{"compound": "the gas-phase dissociative ionization e⁻ + BMe(OH)2 → BMe(OH) + OH⁺ + 2 e⁻", "method": "PBE0-D3(BJ)//ωB97X-D3(BJ)", "remark": "not checked against measurements", "thermochemical threshold energy at 0 K [eV]": 19.09}
{"compound": "low-density amorphous InGaZnO4 (5.53 g/cm³)", "system": "O atom (bonded to 1 In, 1 Ga and 1 Zn; 3.74 Å from the defect) at an O vacancy (charge +2; the missing O was bonded to 2 In, 1 Ga and 1 Zn; nearest metals Zn at 2.2 Å, In at 2.5 Å, In at 2.6 Å, Ga at 3.0 Å and Ga at 3.3 Å)", "method": "DFT (r2SCAN)", "remark": "not checked against measurements; a learned potential made the glass; includes a lasting rearrangement of the glass; without the cell's charged background, about 0.2 eV higher per unit of positive charge; with the core hole its sign may differ", "initial-state O 1s binding-energy shift (relative to its element's mean in the defect-free film) [eV]": -0.18, "initial-state O 1s binding-energy shift (relative to the same atom without the defect) [eV]": 0.00}
{"compound": "(01-12) facet of InF3", "system": "ligand transfer F* + AlCl(CH3)2 → Cl* + AlF(CH3)2, which hands Cl to a top In atom (originally bonded to 6 F), surface area of 1.17 nm² per cell", "method": "rev-vdW-DF2//r2SCAN+rVV10", "remark": "r2SCAN+rVV10 missed its lab check on barriers; a higher saddle may lie on the way; a lower path may exist; the barrier may be largely the molecule's release from another site; the saddle may be that of another motion", "activation barrier (from the adsorbed state) [eV]": 0.94, "transition-state energy (relative to the separated reactants) [eV]": -0.98}
{"compound": "amorphous SiO2 with 4.1 OH per nm²", "system": "(cyclopentadienyl)tris(dimethylamido)hafnium adsorbed on a full inhibitor layer of trimethoxy(propyl)silane (bound by Si(nPr)(OMe)3 + H* → SiC5H13O2* + CH4O; 2.8 per nm²), 1.45 nm² cell", "method": "optB88-vdW//r2SCAN+rVV10", "remark": "not checked against measurements; one patch of a glass that a learned potential made; the slab has a lower form", "molecular adsorption energy (negative if bound) [eV]": -0.96}
{"compound": "the gas-phase dissociative electron attachment e⁻ + MoO2(OMe) → MoO(OMe) + O⁻", "method": "r2SCAN-D4//ωB97X-D3(BJ)", "remark": "not checked against measurements", "thermochemical threshold energy at 0 K [eV]": 5.05}
{"compound": "periclase (magnesium oxide)", "system": "F substituting for O complexed with a Mg vacancy, ground-state configuration in each charge state", "method": "hybrid DFT (HSE06)", "remark": "not checked against measurements", "change in formation energy at a hydrostatic volume change of -1.5% (charge -1, Fermi level at the valence band top) [meV]": 38, "change in formation energy at a hydrostatic volume change of +1.5% (charge -1, Fermi level at the valence band top) [meV]": -44, "change in formation energy at -2% biaxial strain in the (001) plane in the most favourable orientation (charge -1, Fermi level at the valence band top) [meV]": -39, "change in formation energy at +2% biaxial strain in the (001) plane in the most favourable orientation (charge -1, Fermi level at the valence band top) [meV]": -178, "change in formation energy at -1% strain under uniaxial stress along [110] in the most favourable orientation (charge -1, Fermi level at the valence band top) [meV]": -25, "change in formation energy at +1% strain under uniaxial stress along [110] in the most favourable orientation (charge -1, Fermi level at the valence band top) [meV]": -79}
{"compound": "asymmetric 61.9° grain boundary (1 -5 5)/(-7 -1 1) (Σ17) in L12 Al3Li", "method": "DFT (r2SCAN)", "excess volume per area [Å]": 0.18, "shortest Li-Li distance [Å]": 2.73, "shortest Li-Al distance [Å]": 2.65, "shortest Al-Al distance [Å]": 2.67}
{"compound": "clean molybdenum (110) surface", "system": "tricarbonyl(cycloheptatriene)molybdenum adsorbed on a full inhibitor layer of butylphosphonic acid (bound by BuPO3H2 → PC4H10O3* + ½ H2; 5.9 per nm²), less one molecule per cell,, A = 1.54 nm² per cell", "method": "rev-vdW-DF2//r2SCAN+rVV10", "remark": "not checked against measurements; the reference layer relaxed to a lower form", "molecular adsorption energy (negative if bound) [eV]": -0.51}
{"compound": "gas-phase dissociative ionization e⁻ + Ta(NtBu)(NH2)2 → Ta(NtBu)(NH2) + NH2⁺ + 2 e⁻", "method": "B2GP-PLYP-D3(BJ)//ωB97X-D3(BJ)", "remark": "not checked against measurements; spin-contaminated", "thermochemical threshold energy at 0 K [eV]": 15.65}
{"compound": "monoclinic hafnium oxide", "space_group": "P2_1/c, #14", "system": "C substituting for O, threefold-coordinated O site, charge state +4, C relaxed off-site into an interstitial–vacancy-like configuration, free-carrier scattering neglected, defect concentration 1×10²⁰ cm⁻³, lattice parameters a < b < c", "method": "PBEsol (partly with r2SCAN force constants) + T-matrix and Boltzmann transport", "remark": "the same calculation in r2SCAN missed its lab check on dopants that give free carriers; the defect's scattering is probably a little low; the host's anharmonic force constants fit less well than usual", "lattice thermal conductivity at 300 K (along a) [W/(m K)]": 8.83, "lattice thermal conductivity at 300 K (along b) [W/(m K)]": 9.86, "lattice thermal conductivity at 300 K (perpendicular to a and b) [W/(m K)]": 7.89}
{"compound": "cubic boron nitride", "system": "O substituting for N, in the q = +1 charge state", "method": "DFT (PBEsol)", "on-site force constant of O (in any direction) [eV/Å²]": 22.5}
{"compound": "orthorhombic Pd2Al", "space_group": "Pnma, #62", "method": "rev-vdW-DF2", "highest phonon frequency, without LO-TO splitting [cm-1]": 312, "zero-point energy [eV/atom]": 0.032, "vibrational entropy at 298 K per mole of formula units [J/(mol K)]": 98.9}